DFT-r2SCAN predicts that the (001) surface plane of Gd<sub>2</sub>Re<sub>3</sub>B<sub>6</sub> in C2/c, no. 15 (terminated by a half-occupied layer of Re, with Gd beneath) has a perpendicular relaxation of the outermost rhenium atoms away from the slab's central plane of -0.30 angstrom.
DFT-r2SCAN predicts that the (001) surface plane of RbCaFe<sub>4</sub>As<sub>4</sub> in P4/mmm, no. 123 (terminated by a half-occupied layer of Rb, with As beneath) has a perpendicular relaxation of the outermost rubidium atoms away from the slab's central plane of -0.38 angstrom.
r²SCAN+U predicts that the (10-14) surface of CaCo(CO3)2 in R-3 (ending in O over O and C) has a perpendicular relaxation of the outermost oxygen atoms away from the slab's central plane of -0.12 angstrom.
r²SCAN+rVV10 gives the (211) surface plane of B2 barium selenide (terminated by a half-occupied layer of BaSe, with BaSe beneath) a perpendicular relaxation of the outermost barium atoms away from the slab's central plane of 0.54 angstrom and a perpendicular relaxation of the outermost selenium atoms away from the slab's central plane of 0.58 angstrom.